Computed values

We ran rev-vdW-DF2 on a sheet of MoTe2 (two layers, turned 180°, Te over Mo) and found that its electron affinity is 4.1 eV.
We ran DFT-LDA on a nanosheet of PtSSe (two layers, turned 180°, Se over S) (remark: doubtful) and found that its electron affinity is 5.6 eV.